Simulation summary

DD-RSH-CAM run on TaCuRb2Se4 (space group Fddd, No. 70), N at the Se position (remark: further charges may be stable) finished: transition level above valence band (0/-1) = 2.06 eV, transition level below conduction band (0/-1) = 1.78 eV
DFT (r2SCAN) run on dolomite-type SrSnB2O6 (0001) surface, a half layer of Sr termination above BO3, from the bulk band edges finished: electron affinity = -0.21 eV
DFT (r2SCAN) run on WO3 (001) surface (space group P-42_1m, No. 113), a half layer of O termination above W finished: surface energy = 0.47 J/m2
hybrid DFT (HSE06) run on VOBrCl (space group C2, No. 5) finished: calculated layer band gap = 2.85 eV
DFT (r2SCAN) run on delafossite LaCuO2 (space group R-3m) finished: calculated least direct gap = 2.75 eV
DFT (r2SCAN) run on Zr8C2N (space group C2/m, No. 12) finished: nearest neighbours (Zr–C) = 2.23 Å, nearest neighbours (Zr–N) = 2.25 Å
DFT (r2SCAN) run on CuAlGeS4 (space group I-4), (001) surface, ending in half a plane of Ge over 2 S, from the bulk band edges finished: ionization energy = 5.71 eV
DFT (r2SCAN) run on TiAl3-type Pd3Ta, neutral Pd vacancy defect, Wyckoff position 2b (0, 0, 0.5), in the Pd-rich limit finished: formation energy = 1.95 eV